When a randomly substituted solid solution of AlxGa1−xN (x = 0.117) in P63mc, hexagonal is calculated with HSE06, the calculated energy gap is 3.46 eV.

We ran HSE06 on a randomly substituted solid solution of Sc2Te0.75S2.25 in Fddd, orthorhombic and found that its calculated energy gap is 1.20 eV.